First-principles data

At the r2SCAN meta-GGA level, HgZnS2 (P63mc) (at 1.5 GPa) shows a relative volume variation of -2.176 %.
At the DFT (PBEsol) level, Ni2SeO (No. 123) (under an applied pressure of 5 GPa) shows a relative volume variation of -3.099 %.
According to rev-vdW-DF2, PtSn4Te10 (No. 164) (under an applied pressure of 2 GPa) has a relative volume variation of -3.475 %.
According to PBE+D3(BJ), ordered In0.5Ga0.5Se0.5S0.5 (No. 156) (under an applied pressure of 2 GPa) has a relative volume variation of -5.343 %.
According to DFT (PBEsol), Li5Cl4Br (I4/mmm) (at 12 GPa) has a relative volume variation of -19.94 %.
At the DFT (PBEsol) level, SnHf2O6 (No. 164) (under an applied pressure of 5 GPa) shows a relative volume variation of -1.932 %.
According to DFT (PBEsol), Li2Cd2NAs (R3m) (at 5 GPa) has a relative volume variation of -6.293 %.
According to DFT-LDA, 24R-SiC (R3m) (at 6 GPa) has a relative volume variation of -2.479 %.
According to DFT (PBEsol), Ti2Si3C5 (P3m1) (at 20 GPa) has a relative volume variation of -8.251 %.
At the DFT (PBEsol) level, ordered TiW0.5Mo0.5Al6 (No. 139) (under an applied pressure of 3 GPa) shows a relative volume variation of -2.170 %.
According to DFT (PBE), Cd3F2Br4 (No. 139) (under an applied pressure of 4.5 GPa) has a relative volume variation of -11.94 %.
According to DFT (PBEsol), GaB3As2Sb2 (No. 156) (under an applied pressure of 12 GPa) has a relative volume variation of -9.483 %.